First-principles data

Crystal; Symmetry; System; Method; Remark; Surface energy [J/m2]
N3Sc4; R-3m, #166; (01-15) facet; r²SCAN; -; 1.58
DyNd; R3m, #160; (01-15) facet; r²SCAN+rVV10; -; 1.12
AlFe3Si5Ta3; Immm, #71; (015) facet; r²SCAN; -; 2.35
MgFeIr; Imma; (101) surface; r²SCAN; -; 1.61
CsI5Pb2; I4/mcm, #140; (101) facet; r²SCAN+rVV10; -; 0.22
Al4W11; P-1, #2; (1-12) facet; r²SCAN; -; 2.86
tetragonal CaO4W; -; (001) facet; r²SCAN+U; -; 0.59
Cu5FeO8; F-43m, #216; (100) facet; r²SCAN+U+rVV10; may be polar; 1.11
IrO6Y2; P2_1/c, #14; (011) facet; r²SCAN; -; 0.82
Ag3SnTe4; I-42m, #121; (101) facet; r²SCAN+rVV10; -; 0.40
SbSc3Se2; C2/c, #15; (10-1) facet; GGA-PBEsol; -; 0.50
BeHSbSr; P3m1, #156; (01-12) facet; r²SCAN+rVV10; -; 0.95
Bi2O2Se; I4/mmm, #139; (001) facet, another termination; r²SCAN; may be polar; 1.49
AsNdPd; P6_3/mmc, #194; (10-12) facet; r²SCAN; -; 1.04
HoIn; Pm-3m; (210) surface; r²SCAN; -; 1.11
PbBi2S4; Pnma; (100) surface; r²SCAN+rVV10; -; 0.38